Simulation summary

DFT (PBEsol) run on zinc blende GaN with Ca on 4.17% of the cation sites and Sn on 4.17% of the cation sites, stress-free, one quasi-random Ga44Ca2Sn2N48 cell (remark: not checked against measurements) finished: energy relative to the wurtzite phase = 25.3 meV per formula unit